Calculated properties

Calculations on NbZnCd$_2$In$_3$ in C2/m with MACE-MPA-0 (machine-learned potential) (remark: without LO-TO splitting) yield a highest zone-center phonon frequency of 183 cm-1.
Calculations on HfGe2Si3N8 in Cc with PET-MAD-S 1.6 (machine-learned potential) (remark: without LO-TO splitting) yield a highest zone-center phonon frequency of 1026 cm-1.